Compound & System & Theory & Remark & Result \\
\hline
single gas-phase pair of neutral Be and Mo atoms & lowest potential curve found, separated-atom asymptote set to zero & scalar-relativistic MP2 & not checked against measurements & interaction energy (0.35 Å apart) 1020.3 eV; interaction energy (0.4 Å apart) 720.4 eV; interaction energy (0.45 Å apart) 520.0 eV; interaction energy (0.5 Å apart) 384.2 eV; interaction energy (0.6 Å apart) 222.7 eV; interaction energy (0.7 Å apart) 135.7 eV \\
an isolated pair of neutral P and In atoms & lowest electronic state found, relative to the separate atoms & scalar-relativistic Hartree-Fock & not checked against measurements & interaction energy (0.6 Å apart) 802.2 eV; interaction energy (0.7 Å apart) 493.7 eV; interaction energy (0.8 Å apart) 297.9 eV; interaction energy (0.9 Å apart) 182.1 eV; interaction energy (1 Å apart) 114.8 eV; interaction energy (1.1 Å apart) 74.88 eV \\